Formula & System & Method & Remark & Segregation energy from its most stable site in bulk Mo (negative if bound) (mean per solute atom) [eV] \\
\hline
C at the asymmetric 33.6° grain boundary (-2 -13 5)/(-3 -3 2) (Σ33) in bcc Mo & lowest arrangement found, 2.86 solute atoms per nm² & PBEsol & not checked against measurements; a lower structure may exist & -2.31 \\